Calculated properties

crystal & space group & case & method & remark & result \\
\hline
NaNiO2 (sodium nickelate) & No. 59 & (100) face, film 5.6 angstroms in thickness & r2SCAN & - & γ_surf 2.0 J/m2 \\
Rb5H3Cl2(100) & No. 12 & film 6.2 angstroms in thickness & r2SCAN & - & γ_surf 0.3 J/m2 \\
Y3CuSiSe7 & No. 173 & Se_i^{×} defect, 24 atoms per supercell & r2SCAN & - & theoretical widest DOS gap near the Fermi level E_F 1.632 eV; theoretical energy gap between occupied and unoccupied states 1.632 eV \\
ordered SiSe0.75S0.25 & No. 1 & - & rev-vdW-DF2 & - & ΔH_f -0.3 eV atom⁻¹ \\
Au12InSi & No. 148 & - & v2-sregTM & - & theoretical band gap 0.0 eV \\
Ti2Sn & No. 194 & Ag_Sn defect, site fraction 1/12 & r2SCAN+D3(BJ)+SOC & doubtful & ΔE_sub 1.7 eV \\
Mn8Ge & No. 139 & - & r2SCAN+rVV10 & - & DOS near E_F (about ±0.4 eV) 1.097 states/eV per atom \\
Y2MnSe4 & No. 227 & - & r2SCAN & - & magnetization M 0.7 Bohr magnetons per atom \\
TiPd5Cu2 & I4/mmm & (100) surface, 9.8 Å film & HSE12 & doubtful: it includes the strain energy of another functional's geometry & γ_surf 1.6 J/m2 \\
MgIn2Se4 & I-4 & - & DD-RSH-CAM & - & theoretical widest DOS gap near the Fermi level E_F 2.805 eV; theoretical energy gap between occupied and unoccupied states 2.805 eV \\
Ca2MgAg3 & P-3m1 & Hf substituting for Ca (site 2 of 3), 1 in 12 & HSE06 & - & DOS near E_F (about ±0.4 eV) 0.469 states/eV per atom \\
Ba2CaUO6 & No. 14 & Ba_U^{×} defect, 40 atoms per supercell & PBEsol+U+D3(BJ)-ATM & - & net spin magnetic moment per cell 2.009 μB; highest spin magnetic moment among all atomic sites 0.334 μB \\
WMo2Ge6(010) & No. 71 & film 12.3 angstroms in thickness & r2SCAN & - & DOS near E_F (about ±0.2 eV) 0.535 states/eV per atom \\
Mn2Ni5Ge & No. 55 & Zn_Ni defect (site 3 of 3), site fraction 1/20 & PBEsol & - & ΔE_sub 0.4 eV \\
Mg14MnBi & P-6m2 & neutral Mg vacancy (next to 12 Mg), 32-atom cell & PBEsol & - & DOS near E_F (about ±0.4 eV) 0.493 states/eV per atom; degree of spin polarisation around E_F -17.51 %; net spin magnetic moment per cell 6.774 μB; highest spin magnetic moment among all atomic sites 3.809 μB \\
Ti6CO2 & Pnnm & (001) surface, 8.9 Å film & HISS & - & DOS near E_F (about ±0.2 eV) 0.461 states/eV per atom \\
FeIn2O4 & I41/amd & neutral Fe vacancy, 28-atom cell & HISS & - & net spin magnetic moment per cell 14 μB; highest spin magnetic moment among all atomic sites 4.095 μB \\
BaIrSnGe(100) & No. 129 & film 8.4 angstroms in thickness & HSE06 & - & theoretical band gap 0.0 eV \\
PdSe6I2 & No. 2 & - & HSE06+D3 & - & theoretical direct gap E_g,dir 1.640 eV \\
La5P4S & I4/mmm & (100) surface, 8.4 Å film & HSE06 & - & theoretical band gap 0.0 eV \\
AgCu2 & No. 227 & Va_Ag^{×} defect, 24-atom supercell, Ag-rich conditions & HSE06 & doubtful: it includes the strain energy of another functional's geometry & formation energy 1.3 eV \\
NbRhAl2(110) & No. 123 & film 8.3 angstroms in thickness & r2SCAN & - & γ_surf 2.0 J/m2 \\
SmNi2Ge2 & I4/mmm & - & HSE06 & - & theoretical band gap 0.0 eV \\
MgZnSiO4 & No. 12 & Va_Si^{×} defect, 28 atoms per supercell & r2SCAN+D3(BJ) & - & net spin magnetic moment per cell 4 μB; highest spin magnetic moment among all atomic sites 0.833 μB \\